Simulation summary

r²SCAN gives amorphous Ti72Nb28 oxide (remark: a learned potential made the glass) a static dielectric constant of 27.3.
r²SCAN predicts that glassy Sn<sub>0.42</sub>In<sub>0.27</sub>Al<sub>0.25</sub>Ga<sub>0.06</sub>O<sub>1.71</sub> (remark: a learned potential made the glass) has a static dielectric constant of 14.7.
r²SCAN predicts that glassy SiCaO<sub>x</sub>N<sub>y</sub> (Si:Ca = 71:29, O:N = 56:44) (remark: a learned potential made the glass) has a static dielectric constant of 8.70.
r²SCAN predicts that glassy As<sub>43</sub>Ge<sub>12</sub>Se<sub>45</sub> (remark: a learned potential made the glass) has a static dielectric constant of 10.6.
r²SCAN gives glassy Ti<sub>0.78</sub>Zr<sub>0.22</sub>O<sub>2</sub> (remark: a learned potential made the glass) a static dielectric constant of 30.9.
r²SCAN gives glassy Al<sub>0.55</sub>Hf<sub>0.26</sub>La<sub>0.19</sub>O<sub>1.63</sub> (remark: a learned potential made the glass) a static dielectric constant of 14.7.
r²SCAN gives glassy Al<sub>0.44</sub>Y<sub>0.23</sub>Hf<sub>0.19</sub>Si<sub>0.14</sub>O<sub>1.665</sub> (remark: a learned potential made the glass) a static dielectric constant of 11.0.
r²SCAN gives glassy In<sub>0.75</sub>Zn<sub>0.25</sub>O<sub>1.38</sub> (remark: a learned potential made the glass) a static dielectric constant of 15.7.
r²SCAN gives amorphous Hf34Y27Si21Sr18 oxide (remark: a learned potential made the glass) a static dielectric constant of 14.7.
r²SCAN predicts that glassy In<sub>0.57</sub>Ga<sub>0.43</sub>O<sub>1.5</sub> (remark: a learned potential made the glass) has a static dielectric constant of 13.6.
r²SCAN predicts that glassy In<sub>0.62</sub>Al<sub>0.24</sub>Sn<sub>0.14</sub>O<sub>1.57</sub> (remark: a learned potential made the glass) has a static dielectric constant of 14.4.
r²SCAN gives glassy Hf<sub>0.62</sub>La<sub>0.22</sub>Zr<sub>0.16</sub>O<sub>1.89</sub> (remark: a learned potential made the glass) a static dielectric constant of 22.1.
r²SCAN predicts that glassy La<sub>0.44</sub>Al<sub>0.25</sub>Hf<sub>0.23</sub>Sc<sub>0.08</sub>O<sub>1.615</sub> (remark: a learned potential made the glass) has a static dielectric constant of 20.1.
r²SCAN predicts that amorphous Sn63In29Ga8 oxide (remark: a learned potential made the glass) has a static dielectric constant of 14.3.
r²SCAN predicts that glassy Zr<sub>0.7</sub>Al<sub>0.3</sub>O<sub>1.85</sub> (remark: a learned potential made the glass) has a static dielectric constant of 18.2.
r²SCAN predicts that glassy As<sub>14</sub>Ge<sub>12</sub>Si<sub>26</sub>Te<sub>48</sub> (remark: a learned potential made the glass) has a static dielectric constant of 14.5.